Computed values

vdW-DF-cx predicts that Si substituting for C (next to 3 Nb and 2 Ta) in TaNbC2 (space group P-6m2) (1 in 16) (remark: doubtful) has a DOS near E_F (about ±0.4 eV) of 0.391 states/eV per atom.
r2SCAN+SOC predicts that NpIr2Si2 (space group Cmme) (remark: not the ground state) has a DOS near E_F (about ±0.4 eV) of 0.767 states/eV per atom, a maximum atom-resolved spin moment of 3.356 μB and a maximum absolute local orbital moment of 1.751 μB.